1. ZnO, O-site C, charge +1, spin 3/2, about C3v symmetry, nucleus: Zn with 4 O at 1.97 Å, 3.24 Å from the atom with the most spin: PBEsol on HSE06 geometries (remark: this charge is never the stable one) eQV_zz/h (⁶⁷Zn) -0.61 MHz, local spin population from Voronoi analysis 0.002 electrons
2. InGaZnO₄ (P2/m), Ga vacancy, Ga and Zn ordered in rows, charge 0, spin 1/2, about C1 symmetry, nucleus: Zn with 5 O at 1.95 to 2.24 Å, 2.94 Å from the atom with the most spin: DD-PBE0 on HSE06 geometries (remark: the state is in doubt) eQV_zz/h (⁶⁷Zn) 19.3 MHz, local spin population from Voronoi analysis 0.001 electrons